First-principles data

Task: estimate the an optimally tuned hybrid (PBE-based) result for cadmium(II) selenide (CdSe) in #186.
Answer: tuned short-range Fock exchange fraction α 35.5 % and quadratic spread of the Wannier function used to tune the functional 2.97 Å²

Task: estimate the Boltzmann equation in the hybrid HSE06 result for In2SbAs in #115 (temperature: 300) (remark: without scattering by electrons).
Answer: direction-averaged lattice thermal conductivity κ_lat at 300 K from the HSE06 phonon BTE 14.39 W/(m·K), κL along the lowest-κ direction at 300 K (HSE06, BTE) 13.42 W/(m·K) and HSE06 Boltzmann-transport lattice thermal conductivity anisotropy (highest/lowest direction) at 300 K 1.11

Q: What does r2SCAN meta-GGA give for the (021) surface of intermetallic Ca3Au2Bi2 in #65?
A: The surface energy σ is 0.61 J/m².

Q: What does B3LYP give for MgZn3O4 in Cm?
A: The cell volume per atom is 12.2 Å³ per atom.

Q: What does r2SCAN meta-GGA give for Mn3GeC in Pm-3m?
A: The bulk elastic modulus is 100 GPa.

Task: estimate the r2SCAN meta-GGA result for NiSbO4 in #65.
Answer: magnetic moment 0.17 μB/atom

Task: estimate the r2SCAN, from the optical spectrum result for intermetallic SrErCd4 in #191 (wavelength: 633, thickness: 10).
Answer: intraband plasma frequency 4.10 eV

Q: What does r2SCAN meta-GGA give for the yttrium germanide Y2Ge in #189?
A: The maximum magnetic moment on an individual atom is 0.49 μ_B, the spontaneous magnetization is 0.30 T, the Fermi-level spin polarization magnitude is 80 % and the E(lowest non-FM order) − E(FM) is 36 meV per magnetic atom.

Task: estimate the r2SCAN meta-GGA result for the dysprosium palladium germanide Dy3Pd2Ge3 in #63.
Answer: G 57 GPa and tensile modulus 145 GPa

Task: estimate the phonons at Γ and the response to a field (r2SCAN+U) result for the calcium nickel oxide Ca2Ni3O8 in #12.
Answer: low-frequency dielectric constant used as input to AMSET 11.4 and effective phonon energy for polar optical scattering 58 meV

Q: What does r2SCANh give for zirconium orthogermanate (ZrGeO4) in #88?
A: The calculated Eg is 5.59 eV.

Q: What does r2SCANh give for BaGa2SiS6 in P1?
A: The formation energy from the elements is -1.26 eV per atom.